[r2SCAN] Mn3VTe8, Ga-for-Mn substitution in a sheet, 1 in 9: density of states within about 0.4 eV of the Fermi energy = 0.405 states/eV per atom, electron spin polarization in an energy window around E_F = 60.51 %, maximum atom-resolved spin moment = 3.618 μB
[HSE06] Al2Ta2Hf, (100)-cut slab, about 11 Å thick (on the ordered crystal's own axes): density of states within about 0.2 eV of the Fermi energy = 0.608 states/eV per atom